DFT results

Task: estimate the r2SCAN result for In4GeTe3 (I4/mmm, No. 139).
Answer: volumetric mass density 6.691 g/cm³, ⟨dNN⟩ 2.965 angstrom, cell parameter a 6.103 angstrom, lattice constant c 12.19 angstrom and average distance from the Te site to its 6 nearest neighbors 3.078 angstrom